Calculated properties

Si(111), with one H on each top Si atom, reaction Si-H* + MgCp2 → Si-Mg(C5H5)* + CpH (ligand exchange on a hydrogen-ended surface), 1.15 nm² cell | transition-state theory on r²SCAN+rVV10 (remark: not checked against measurements) | common logarithm of the rate coefficient in s⁻¹ for reaction from the adsorbed state at T = 100 °C -6.2 | common logarithm of the rate coefficient in s⁻¹ for reaction from the adsorbed state at T = 200 °C -2.2 | common logarithm of the rate coefficient in s⁻¹ for reaction from the adsorbed state at T = 300 °C 0.5 | common logarithm of the rate coefficient in s⁻¹ for reaction from the adsorbed state at T = 400 °C 2.4
amorphous SiO2 with 4.1 OH/nm², reaction O-H* + HfCl4 → O-HfCl3* + HCl (first ligand exchange), 1.45 nm² surface cell | transition-state theory on r²SCAN+rVV10 (remark: this method missed its lab check on barriers; one patch of a glass that a learned potential made; the products lie above the transition state; the reference surface relaxed to a lower form) | log10 of the rate coefficient in s⁻¹ for crossing the barrier out of the adsorbed state at 100 °C 6.1 | log10 of the rate coefficient in s⁻¹ for crossing the barrier out of the adsorbed state at 200 °C 7.4 | log10 of the rate coefficient in s⁻¹ for crossing the barrier out of the adsorbed state at 300 °C 8.3 | log10 of the rate coefficient in s⁻¹ for crossing the barrier out of the adsorbed state at 400 °C 8.9
clean Si(001) 2×1, reaction SiH3Cl(g) → SiH2Cl* + H* (dissociative adsorption; SiH2Cl goes to the Ge atom and H to the Si atom) at neighbouring atoms of two dimers in one row (bare Si and bare Ge), 2.36 nm² surface cell | transition-state theory on r²SCAN+rVV10 (remark: this method missed its lab check on barriers; a state with two lone dangling bonds may have a lower, spin-polarized form) | log10 of the rate coefficient in s⁻¹ for crossing the barrier out of the adsorbed state at 800 °C 9.7 | log10 of the rate coefficient in s⁻¹ for crossing the barrier out of the adsorbed state at 1000 °C 10.0